clean TiN (100) facet, reaction MoCl5 → MoCl4* + Cl* at a full inhibitor layer of ethanol (bound by EtOH → C2H5O* + ½ H2; 6.7 per nm²), 1.78 nm² slab cell, gas phase at 10 Pa by transition-state theory on rev-vdW-DF2//r2SCAN+rVV10 (remark: not checked against measurements; an unconfirmed saddle; each molecule is taken to wait as the bound ion; the adsorbed precursor is ionized, so this holds only at about one per cell; with estimated vibrations) => activation energy for reaction out of the adsorbed state from the Arrhenius equation at 400 °C 1.18 eV, decadic logarithm of the rate coefficient in s⁻¹ for reaction out of the adsorbed state at 400 °C 1.9, log10(forward TOF / s⁻¹) at 400 °C, without the back reaction -2.7
amorphous Al2O3 with 7.2 OH per nm², reaction O-H* + GaCl3 → O-GaCl2* + HCl at a full inhibitor layer of (dimethylamino)trimethylsilane (bound by SiMe3(NMe2) + H* → SiC3H9* + C2H7N; 2.7 per nm²), 1.11 nm² cell, gas at 10 Pa by transition-state theory on ωB97M-V//r2SCAN+rVV10 (remark: not checked against measurements; one patch of a glass that a learned potential made; the slab has a lower form; with estimated vibrations) => activation energy for reaction out of the adsorbed state from the Arrhenius equation at 250 °C 1.29 eV, decadic logarithm of the rate coefficient in s⁻¹ for reaction out of the adsorbed state at 250 °C 0.7, log10 of the back-reaction rate constant in s⁻¹ at 250 °C 10.0, log10 of the reactive sticking coefficient at 250 °C -3.2
pristine Cu(110), reaction BuSH → SBu* + H* (by S-H scission; BuSH = butanethiol), 1.08 nm² slab cell, gas phase at 10 Pa by transition-state theory on rev-vdW-DF2//r2SCAN+rVV10 (remark: this method missed its lab check on sticking probabilities) => activation energy for reaction out of the adsorbed state from the Arrhenius equation at 250 °C 0.22 eV, decadic logarithm of the rate coefficient in s⁻¹ for reaction out of the adsorbed state at 250 °C 10.9, log10 of the back-reaction rate constant in s⁻¹ at 250 °C 3.9, log10 of the reactive sticking coefficient at 250 °C 0.0
pristine Mo(110), reaction [CH3O3S]* + MoCl5 → Cl* + [CH3O3S]MoCl4* at a full inhibitor layer of methanesulfonic acid (bound by MeSO3H → CH3SO3* + ½ H2; 5.9 per nm²), 1.54 nm² slab cell, gas phase at 10 Pa by transition-state theory on rev-vdW-DF2//r2SCAN+rVV10 (remark: not checked against measurements; each molecule is taken to wait as the bound ion; from a constrained structure, not a true saddle; includes a rearrangement of the surface; the adsorbed precursor is ionized, so this holds only at about one per cell; the top may be a constrained point on the way into the layer; with estimated vibrations) => activation energy for reaction out of the adsorbed state from the Arrhenius equation at 400 °C 1.40 eV, decadic logarithm of the rate coefficient in s⁻¹ for reaction out of the adsorbed state at 400 °C 1.5, log10(forward TOF / s⁻¹) at 400 °C, without the back reaction -3.5
amorphous Si₃N₄ with 4.3×10¹⁴ cm⁻² NH₂ and 4.3×10¹⁴ cm⁻² NH, reaction N-H* + HfCl4 → N-HfCl3* + HCl at a full inhibitor layer of 1,2,4-triazole (bound by triazole + NH2* → C2H2N3* + NH3; 3.4 per nm²), 1.16 nm² slab cell, gas phase at 10 Pa by transition-state theory on optB88-vdW//r2SCAN+rVV10 (remark: not checked against measurements; its edge-sharing tetrahedra may be unusually reactive; one patch of a glass that a learned potential made; the slab has a lower form; with estimated vibrations) => activation energy for reaction out of the adsorbed state from the Arrhenius equation at 250 °C 1.93 eV, decadic logarithm of the rate coefficient in s⁻¹ for reaction out of the adsorbed state at 250 °C -5.5, log10 of the back-reaction rate constant in s⁻¹ at 250 °C 8.1, Arrhenius activation energy of the gaseous product's desorption step, 250 °C 0.34 eV, lg(k_des/s⁻¹) for gaseous product desorption, T = 250 °C 12.5, log10 of the reactive sticking coefficient at 250 °C -8.8
hydroxylated monoclinic HfO₂(1̄11) surface with 2.3 terminal and 2.3 bridging OH groups per nm², reaction O-H* + SiMe3(NMe2) → O-SiMe3* + HNMe2 (SiMe3(NMe2) = (dimethylamino)trimethylsilane), 1.31 nm² slab cell, gas phase at 10 Pa by transition-state theory on optB88-vdW//r2SCAN+rVV10 (remark: r2SCAN+rVV10 missed its lab check on sticking probabilities; the adsorbed and transition states count from slightly different forms of the surface; the reference surface relaxed to a lower form) => activation energy for reaction out of the adsorbed state from the Arrhenius equation at 250 °C 0.80 eV, decadic logarithm of the rate coefficient in s⁻¹ for reaction out of the adsorbed state at 250 °C 4.9
pristine Ru(0001), reaction Hf(MeCp)2Me(OMe) → C14H19HfO* + H* (by C-H scission; Hf(MeCp)2Me(OMe) = methoxo(methyl)bis(methylcyclopentadienyl)hafnium) at a full inhibitor layer of aniline (bound by aniline → C6H6N* + ½ H2; 1.9 per nm²), 1.57 nm² slab cell, gas phase at 10 Pa by transition-state theory on r2SCAN+rVV10 (remark: not checked against measurements; with estimated vibrations) => activation energy for reaction out of the adsorbed state from the Arrhenius equation at 250 °C 0.29 eV, log10 A (s⁻¹), reaction from the adsorbed state, 250 °C 10.5, decadic logarithm of the rate coefficient in s⁻¹ for reaction out of the adsorbed state at 250 °C 7.7, log10 of the back-reaction rate constant in s⁻¹ at 250 °C 4.9, log10 of the reactive sticking coefficient at 250 °C -1.4
H-capped silicon (100)-(2×1) surface, one H on each atom of the dimers, reaction Ru(tmm)(CO)3 → Ru(tmm)(CO)2* + CO (Ru(tmm)(CO)3 = tricarbonyl(trimethylenemethane)ruthenium), 1.18 nm² slab cell, gas phase at 10 Pa by transition-state theory on r2SCAN+rVV10 (remark: this method missed its lab check on sticking probabilities; with estimated vibrations) => activation energy for reaction out of the adsorbed state from the Arrhenius equation at 250 °C 1.72 eV, log10 A (s⁻¹), reaction from the adsorbed state, 250 °C 13.8, decadic logarithm of the rate coefficient in s⁻¹ for reaction out of the adsorbed state at 250 °C -2.8, log10 of the back-reaction rate constant in s⁻¹ at 250 °C 3.2, log10 of the reactive sticking coefficient at 250 °C -17.0
OH-covered Cu₂O(100) (5.6 bridging OH per nm²), a model for native Cu oxide, reaction [C2H5O]* + MoCl5 → Cl* + [C2H5O]MoCl4 at a full inhibitor layer of ethanol (bound by EtOH + OH* → C2H5O* + H2O; 5.6 per nm²), less one molecule per cell,, 1.43 nm² slab cell, gas phase at 10 Pa by transition-state theory on rev-vdW-DF2//r2SCAN+rVV10 (remark: not checked against measurements; from a constrained structure, not a true saddle; with estimated vibrations) => activation energy for reaction out of the adsorbed state from the Arrhenius equation at 400 °C 0.65 eV, decadic logarithm of the rate coefficient in s⁻¹ for reaction out of the adsorbed state at 400 °C 8.7, log10 of the reactive sticking coefficient at 400 °C -1.0
methylated a-SiO₂ slab modeling SiOCH, bearing 2.8 Si-CH₃ groups and 1.4 OH groups per nm², reaction C5HF6O2* + H2 → Hhfac + H* at a full inhibitor layer of hexafluoroacetylacetone (enol) (bound by Hhfac + OH* → C5HO2F6* + H2O; 0.7 per nm²), 1.45 nm² slab cell, gas phase at 10 Pa by transition-state theory on HSE06-D3(BJ)//r2SCAN+rVV10 (remark: r2SCAN+rVV10 missed its lab check on layers' densities and losses; one patch of a glass that a learned potential made; the slab may have a lower form) => activation energy for reaction out of the adsorbed state from the Arrhenius equation at 250 °C 1.73 eV, decadic logarithm of the rate coefficient in s⁻¹ for reaction out of the adsorbed state at 250 °C -7.9, log10 of the back-reaction rate constant in s⁻¹ at 250 °C -0.7, log10 of the reactive sticking coefficient at 250 °C -20.3
clean C54-TiSi₂(001), reaction [C4H10O3P]* + Ru(tmm)(CO)3 → [C4H10O3P]Ru(tmm)(CO)2* + CO (Ru(tmm)(CO)3 = tricarbonyl(trimethylenemethane)ruthenium) at a full inhibitor layer of butylphosphonic acid (bound by BuPO3H2 → PC4H10O3* + H*; 3.8 per nm²), less one molecule per cell,, 1.57 nm² slab cell, gas phase at 10 Pa by transition-state theory on r2SCAN+rVV10 (remark: not checked against measurements; an unconfirmed saddle; the slab has a lower form; with estimated vibrations) => activation energy for reaction out of the adsorbed state from the Arrhenius equation at 250 °C 1.77 eV, log10 A (s⁻¹), reaction from the adsorbed state, 250 °C 11.4, decadic logarithm of the rate coefficient in s⁻¹ for reaction out of the adsorbed state at 250 °C -5.6, log10 of the back-reaction rate constant in s⁻¹ at 250 °C 8.1, log10 of the reactive sticking coefficient at 250 °C -17.6
amorphous TiO₂ with 4.1 OH per 100 Å² of surface, reaction O-H* + Ru(EtCp)2 → O-Ru(EtCp)* + EtCpH (Ru(EtCp)2 = bis(ethylcyclopentadienyl)ruthenium) at a full inhibitor layer of trimethoxy(propyl)silane (bound by Si(nPr)(OMe)3 + H* → SiC5H13O2* + CH4O; 2.0 per nm²), less one molecule per cell,, 1.46 nm² slab cell, gas phase at 10 Pa by transition-state theory on rev-vdW-DF2//r2SCAN+rVV10 (remark: not checked against measurements; one patch of a glass that a learned potential made; with estimated vibrations) => activation energy for reaction out of the adsorbed state from the Arrhenius equation at 250 °C 1.58 eV, decadic logarithm of the rate coefficient in s⁻¹ for reaction out of the adsorbed state at 250 °C -2.1, log10 of the back-reaction rate constant in s⁻¹ at 250 °C 5.3, Arrhenius activation energy of the gaseous product's desorption step, 250 °C 1.66 eV, lg(k_des/s⁻¹) for gaseous product desorption, T = 250 °C 2.3, log10(forward TOF / s⁻¹) at 250 °C, without the back reaction -9.3
pristine W(110), reaction Hf(NMe2)4 → C8H23HfN4* + H* (by C-H scission; Hf(NMe2)4 = tetrakis(dimethylamido)hafnium) at a full inhibitor layer of benzenethiol (bound by PhSH → C6H5* + S* + ½ H2; 2.0 per nm²), 1.48 nm² slab cell, gas phase at 10 Pa by transition-state theory on optB88-vdW//r2SCAN+rVV10 (remark: not checked against measurements; an unconfirmed saddle; with estimated vibrations) => activation energy for reaction out of the adsorbed state from the Arrhenius equation at 250 °C 0.50 eV, decadic logarithm of the rate coefficient in s⁻¹ for reaction out of the adsorbed state at 250 °C 3.7, log10 of the reactive sticking coefficient at 250 °C -5.6
amorphous MoO3 with 4.1 OH per nm² (a model of molybdenum's native oxide), reaction O-H* + Ru(tmm)(CO)3 → O-Ru(CO)3(tmm·H)* (Ru(tmm)(CO)3 = tricarbonyl(trimethylenemethane)ruthenium), 1.46 nm² cell, gas at 10 Pa by transition-state theory on optB88-vdW//r2SCAN+rVV10 (remark: r2SCAN+rVV10 missed its lab check on sticking probabilities; one patch of a glass that a learned potential made) => activation energy for reaction out of the adsorbed state from the Arrhenius equation at 250 °C 0.82 eV, decadic logarithm of the rate coefficient in s⁻¹ for reaction out of the adsorbed state at 250 °C 5.0, log10 of the back-reaction rate constant in s⁻¹ at 250 °C 0.4, log10(forward TOF / s⁻¹) at 250 °C, without the back reaction -0.4
disordered RuO2 layer on Ru(0001), with 3.8 OH per nm² (a model of ruthenium's native oxide), reaction O-H* + HfCl4 → O-HfCl3* + HCl at a full inhibitor layer of (dimethylamino)trimethylsilane (bound by SiMe3(NMe2) + H* → SiC3H9* + C2H7N; 2.5 per nm²), 1.57 nm² cell, gas at 10 Pa by transition-state theory on rev-vdW-DF2//r2SCAN+rVV10 (remark: not checked against measurements; from a constrained structure, not a true saddle; its electronic state is in doubt; one patch of a glass that a learned potential made; other bonds change too; the inhibitors move aside, over an unknown barrier; the top may be a constrained point on the way into the layer; with estimated vibrations) => activation energy for reaction out of the adsorbed state from the Arrhenius equation at 250 °C 0.93 eV, decadic logarithm of the rate coefficient in s⁻¹ for reaction out of the adsorbed state at 250 °C 3.1, log10 of the reactive sticking coefficient at 250 °C -13.4
pristine Pt(111), reaction Hf(NMe2)4 → C8H23HfN4* + H* (by C-H scission; Hf(NMe2)4 = tetrakis(dimethylamido)hafnium) at a full inhibitor layer of aniline (bound by aniline → aniline*; 1.8 per nm²), less one molecule per cell,, 1.67 nm² slab cell, gas phase at 10 Pa by transition-state theory on rev-vdW-DF2//r2SCAN+rVV10 (remark: not checked against measurements; with estimated vibrations) => activation energy for reaction out of the adsorbed state from the Arrhenius equation at 250 °C 0.93 eV, decadic logarithm of the rate coefficient in s⁻¹ for reaction out of the adsorbed state at 250 °C 4.1, log10 of the back-reaction rate constant in s⁻¹ at 250 °C 7.3, log10 of the reactive sticking coefficient at 250 °C -0.3
bare Co(0001), reaction CoCp2 → C10H9Co* + H* (by C-H scission; CoCp2 = bis(cyclopentadienyl)cobalt) at a full inhibitor layer of aniline (bound by aniline → C6H6N* + ½ H2; 2.0 per nm²), 1.47 nm² cell, gas at 10 Pa by transition-state theory on rev-vdW-DF2//r2SCAN+rVV10 (remark: not checked against measurements; an unconfirmed saddle; its electronic state is in doubt; the inhibitors move aside, over an unknown barrier; with estimated vibrations) => activation energy for reaction out of the adsorbed state from the Arrhenius equation at 250 °C 0.82 eV, decadic logarithm of the rate coefficient in s⁻¹ for reaction out of the adsorbed state at 250 °C 3.3, log10 of the back-reaction rate constant in s⁻¹ at 250 °C 2.0